DFT results

Crystal	Symmetry	System	Theory	Result
NbMo₂	I4/mmm	-	revTPSS	E_f -0.10 eV per atom
hexagonal WC	P-6m2	-	PBEsol	electronic DOS in a window of about ±0.2 eV centered on the Fermi energy 0.147 states/eV per atom
CoCu	Pmm2	-	PBEsol	total magnetic moment per atom 0.76 μB per atom
rhombohedral Sb₂Se₃	R3̄m	-	SevenNet-0+D3(BJ) (machine-learned potential)	G_VRH 13.87 GPa; Young's modulus (Voigt–Reuss–Hill average) 37.62 GPa; elastic constant C11 62.10 GPa; elastic constant C12 31.40 GPa; elastic constant C13 34.50 GPa; elastic constant C33 67.41 GPa
ordered SnS₁.₅Se₀.₅	P2₁/m	-0.75% biaxial strain parallel to (001)	PBE0@PBE	calculated band gap 2.17 eV
In3GaO6	R3	+4.5% shear strain between [11-20] and [0001]	LDA	calculated band gap 0.94 eV
NiAl₂	P3̄m1	uniaxially strained by -1.6% along [0001]	r2SCAN	electronic DOS in a window of about ±0.2 eV centered on the Fermi energy 0.383 states/eV per atom
ordered Sn₀.₃Ge₀.₃Si₀.₄	Imm2	+1.5% biaxial strain parallel to (001)	PBE	electronic DOS in a window of about ±0.2 eV centered on the Fermi energy 0.081 states/eV per atom; E_strained − E_unstrained 3.443 meV per atom; mean biaxial stress (tension positive) 1.491 GPa
VNbO₄	Pc	+1.6% biaxial strain parallel to (001)	r2SCAN	electronic DOS in a window of about ±0.4 eV centered on the Fermi energy 0.227 states/eV per atom; spin polarisation of the electronic states near the Fermi level 92.10 %; highest spin magnetic moment among all atomic sites 1.735 μB
GeSi₂	P3m1	-0.8% biaxial strain parallel to (112̄0)	PBEsol	E_strained − E_unstrained 1.616 meV per atom; mean biaxial stress (tension positive) -1.565 GPa
ordered Sn₀.₂₅Ge₀.₂₅Si₀.₅O₂	Pm	at p = 7.5 GPa	PBE	reciprocal of the direction-averaged inverse hole effective mass 1.436 m_0
Si₂C₃	R3m	-	PBEsol	lattice constant a 2.803 Å; unit-cell edge length c 41.20 Å; ρ 3.276 g/cm³; mean nearest-neighbor separation 1.736 Å; min. Si–1NN distance 1.771 Å; first-shell Si bond distance (max.) 1.955 Å